Computed values

orthorhombic K3TlTe2 (space group Ibam); r2SCAN+rVV10; average K Bader charge 0.78 e; average Tl Bader charge 0.25 e; average Te Bader charge -1.29 e
triclinic C16H8Cl2N2O2S2 (space group P-1); r2SCAN+rVV10; elastic tensor component C45 6.5 GPa; elastic tensor component C46 -12.3 GPa; elastic tensor component C56 -7.5 GPa
hexagonal Hf3C2As (space group P6_3/mmc); r2SCAN; Re(ε) at 633 nm 14; dielectric loss factor ε″ at 633 nm wavelength 22
triclinic Sc11Nb3O24 (space group P1); r2SCAN; splitting of the top two valence bands 0.03 eV
CsK3Te2 (space group Pmc21); r2SCAN+rVV10; atomic volume 43 Å^3/atom
trigonal NaFeAlH6 (space group P312); r2SCAN + SOC; energy separation of the spin-split valence bands 77 meV; CB spin splitting 28 meV
monoclinic Tl2CrUSe4 (space group P2/m); r2SCAN+rVV10; abs(m_spin) on Cr (SOC) 3.35 Bohr magnetons; abs(m_spin) on U (SOC) 2.09 Bohr magnetons; net spin magnetic moment including spin–orbit interaction 5.81 μB per formula unit
Hf4ZnAlC2 (space group P-6m2); r2SCAN; CIELAB lightness L* 70; CIE 1976 a* coordinate 8; CIE 1976 b* coordinate 3; colour coordinate C* (CIELAB) 8